Calculated properties

With revTPSS, we obtain for tetragonal tungsten disilicide (I4/mmm, tetragonal) ((001) in-plane biaxial strain of +2%) an electronic DOS in a window of about ±0.2 eV centered on the Fermi energy of 0.087 states/eV per atom.

With GGA-PBE, we obtain for TaTiCN (P4/mmm, tetragonal) a volume of 10.5 A^3/atom.

With GGA-PBEsol, we obtain for Cs2LiLaF6 (Fm-3m, cubic) a polycrystalline Poisson's ratio ν (Hill average) of 0.352, a polycrystalline longitudinal sound velocity of 3.200 km s⁻¹, a transverse elastic wave velocity in the polycrystal of 1.529 km s⁻¹ and a Debye temperature derived from elastic moduli of 195.9 K.

Calculations on SrAg2Hg (Cmcm, orthorhombic) (uniaxial [001] strain of +3.6%) with GGA-PBE yield a volume of 25.6 A^3/atom.